DFT results

Formula	Symmetry	Theory	Remark	Formation enthalpy [eV atom⁻¹]
In3GaSb4	R3m	r²SCAN+D4	doubtful: it includes the strain energy of another functional's geometry	-0.20
AlB2N2Sb	Cm	PW91	doubtful: it includes the strain energy of another functional's geometry	-0.46
orthorhombic NdMn2Cu3Pb	Pnma, #62	DFT (PBE)	-	0.01
Ca2CoV2O8	Cmce	PBE+U	-	-2.60
monoclinic Hf3NbTi2C6	C2/m, #12	RPBE	doubtful: it includes the strain energy of another functional's geometry	-0.89
tetragonal KLaTi2O6	I-42m, #121	vdW-DF-cx	doubtful: it includes the strain energy of another functional's geometry	-3.34
rhombohedral MgY4ScRu2	R-3m, #166	PET-OMat-S (machine-learned potential)	-	-0.09
monoclinic GeSiN2O	Cm, #8	SCAN	doubtful: it includes the strain energy of another functional's geometry	-1.25